First-principles data

Calculations on the copper silver bromide Cu<sub>3</sub>AgBr<sub>4</sub> (space group No. 215) with GFN1-xTB (tight binding) yield an average electron effective mass of 0.43 m_e.
Calculations on Cs2GeCl2Br2 (space group I4/mmm) with r²SCAN yield an average electron effective mass of 0.28 m_e.
With mBEEF, we obtain for ZnAg<sub>2</sub>SiS<sub>4</sub> (space group No. 82) an average electron effective mass of 0.24 m_e.
With mTASK, we obtain for BaSiF<sub>6</sub> (space group No. 225) an average electron effective mass of 2.20 m_e.
With r²SCAN+D3(BJ), we obtain for Mg<sub>2</sub>Cd<sub>3</sub>Se<sub>2</sub>Te<sub>3</sub> (space group No. 160) an average electron effective mass of 0.15 m_e.
With GGA-PBEsol, we obtain for the barium strontium cadmium antimonide BaSr<sub>3</sub>Cd<sub>2</sub>Sb<sub>4</sub> (space group No. 8) an average electron effective mass of 0.13 m_e.
Calculations on Pb<sub>2</sub>Hg<sub>2</sub>Te<sub>3</sub>Se (space group No. 42) with r²SCAN (remark: doubtful: the gap is so narrow that the bands may be inverted) yield an average electron effective mass of 0.22 m_e.
With r²SCAN, we obtain for KClF2 (space group P63/mmc) an average electron effective mass of 1.33 m_e.
Calculations on the lead mercury zinc telluride PbHg<sub>3</sub>ZnTe<sub>5</sub> (space group No. 160) with SOGGA11 yield an average electron effective mass of 0.15 m_e.
Calculations on ZrSi<sub>3</sub>C<sub>4</sub> (space group No. 115) with GFN1-xTB (tight binding) yield an average electron effective mass of 0.83 m_e.
Calculations on Pb<sub>2</sub>Ca<sub>6</sub>NF (space group No. 225) with r²SCAN yield an average electron effective mass of 0.09 m_e.
With LDA, we obtain for the cesium rubidium phosphide CsRb<sub>2</sub>P (space group No. 225) an average electron effective mass of 0.12 m_e.
With HSE, we obtain for Pb2LaNbO6 (space group I4/m) an average electron effective mass of 0.34 m_e.
Calculations on CuCaTeF (space group No. 129) with LAK yield an average electron effective mass of 0.58 m_e.
Calculations on GaIn<sub>4</sub>As<sub>2</sub>Sb<sub>3</sub> (space group No. 160) with HISS (remark: doubtful: the gap is so narrow that the bands may be inverted) yield an average electron effective mass of 0.03 m_e.
With rSCAN, we obtain for Al<sub>2</sub>GeSe (space group No. 122) an average electron effective mass of 0.34 m_e.
With LDA, we obtain for YPSe<sub>4</sub> (space group No. 2) an average electron effective mass of 0.72 m_e.
With GGA-PBEsol, we obtain for the cesium rubidium chloride CsRb<sub>2</sub>Cl<sub>3</sub> (space group No. 164) an average electron effective mass of 0.41 m_e.
With HISS, we obtain for SbAlF6 (space group R-3) (remark: doubtful) an average electron effective mass of 0.94 m_e.
With r²SCAN+D3(BJ), we obtain for HfRb<sub>2</sub>F<sub>4</sub>Cl<sub>2</sub> (space group No. 12) an average electron effective mass of 3.94 m_e.
Calculations on Cs2SrMnI2Br4 (space group I4/mmm) with LDA+U+SOC yield an average electron effective mass of 0.27 m_e.
Calculations on Be2SeTe (space group I-42d) with GGA-PBEsol (remark: doubtful) yield an average electron effective mass of 0.34 m_e.
With r²SCAN, we obtain for AuNaICl (space group No. 160) an average electron effective mass of 0.47 m_e.
Calculations on Rb2AsCl5 (space group I4mm) with LDA yield an average electron effective mass of 1.02 m_e.